DFT results

According to HSE06+D3(BJ), a neutral Ga-on-In antisite (site 1 of 4) in In4Ga4Se7Te (space group Pm) (32-atom cell, from the pure elements) (remark: doubtful: it includes the strain energy of another functional's geometry) has a formation energy of -0.13 eV. At the HSE06 level, the (110) tetragonal In₂SbSe surface (space group P4/mmm) (d_slab = 5.9 Å) shows a calculated band gap of 0.00 eV. According to r²SCAN+SOC, tetragonal Ir₅Ge₇ (space group I4mm) has a density of states within about 0.4 eV of the Fermi level of 0.370 states/eV per atom. At the r²SCAN level, tetragonal CdSiSb₂ (space group I4̄2d) shows an electron effective mass of 0.04 electron masses. According to r²SCAN, monoclinic SrMg₅Ni₂ (space group C2/m) has a lattice constant a of 9.034 Å, a lattice constant c of 4.232 Å, a density of 3.140 g/cm³, a mean distance to the nearest neighbour of 2.698 Å and a mean distance from Sr to its 20 nearest neighbours of 3.713 Å. At the r²SCAN+rVV10 level, trigonal Mo₂SnS₆ (space group P3m1) shows a lattice constant a of 3.312 Å and a lattice constant c of 18.45 Å. At the rVV10 level, a 2D slab of monoclinic ordered HfS₁.₇₅Se₀.₂₅ (space group Cm) (2-layer-thick film) shows a calculated band gap of 1.03 eV. According to EAM (force field), the (001) tetragonal TaPt₈ surface (space group I4/mmm) (d_slab = 7.8 Å) has a surface energy of 2.08 J/m². At the PBEsol level, Nb_Zr (site 2 of 2) in tetragonal ordered Hf₀.₂Zr₀.₈N (space group I4/mmm) (Nb doping level: 12.5%) shows a density of states within about 0.4 eV of the Fermi level of 0.340 states/eV per atom. At the r²SCAN level, monoclinic ScInCrF₆ (space group C2) shows a calculated band gap of 1.95 eV. At the PBEsol level, the (001) surface of TiV (space group P4/nmm) (12.9 Å film) shows a density of states within about 0.2 eV of the Fermi level of 1.574 states/eV per atom. According to r²SCAN, a neutral Mg vacancy in SrMg2YAu4 (space group R-3m) (32-atom cell, from the pure elements) (remark: doubtful) has a formation energy of 1.31 eV.